Calculated properties

- thortveitite-type Cd2As2O7 [C2/m], +1.5% biaxial strain in the (001) plane: PET-MAD-S 1.6 (machine-learned potential) strain energy 2.151 meV atom⁻¹, mean biaxial stress (tension positive) 1.659 GPa
- Sb2S3, free-standing 2D crystal, biaxially strained in plane by +1.6%: PBE strain energy 2.281 meV atom⁻¹, average in-plane stress (tensile positive) 0.634 N/m
- C14 HfAl2, +3% (0001) biaxial strain, out-of-plane dimension fixed: MACE-MPA-0 (machine-learned potential) strain energy 30.77 meV atom⁻¹, mean biaxial stress (tension positive) 8.549 GPa
- hcp Ag [P63/mmc], -1.2% (0001) biaxial strain: r²SCAN (remark: doubtful) strain energy 3.002 meV atom⁻¹